Computed values

Al2 B4 N5 P1 [No. 21] by RPBE (remark: doubtful: it includes the strain energy of another functional's geometry) -> ΔH_mix relative to AlB2N3 (I-4m2) and AlB2P3 (I-4m2) 166.9 meV/atom
Al2 B4 N3 P3 [No. 5] by RPBE (remark: doubtful: it includes the strain energy of another functional's geometry) -> ΔH_mix relative to AlB2N3 (I-4m2) and AlB2P3 (I-4m2) 420.7 meV/atom